We ran rev-vdW-DF2 on the reaction Mo((CH3)3CN)2(N(CH3)2)2* + H* → Mo((CH3)3CN)2(N(CH3)2)* + HN(CH3)2* on Mo/Si-terminated tetragonal MoSi2(110) and found that its Mo-N distance in the transition state (breaking bond) is 3.14 Å, its N-H distance in the transition state (forming bond) is 1.55 Å, its magnitude of the transition state's imaginary frequency (rigid slab) is 709 cm-1, its net Bader charge on the adsorbate in the transition state is -0.83 e and its zero-point correction to the forward barrier is -0.04 eV.
When an yttrium vacancy paired with the nitrogen interstitial (V_Y–Nᵢ) in YAl₃ (space group P6₃/mmc) (in a hole beside the vacant site) is calculated with RPBE (remark: not checked against measurements), the formation energy relative to that of another arrangement of the same pair is -0.20 eV, the formation energy relative to that of N's most stable site (extreme Al-rich limit, where a native defect costs no energy) is 0.30 eV, the formation energy relative to that of N's most stable site (extreme Y-rich limit, where a native defect costs no energy) is 3.37 eV and the formation energy relative to that of N's most stable site (chemical potentials midway between their two extremes) is 1.84 eV.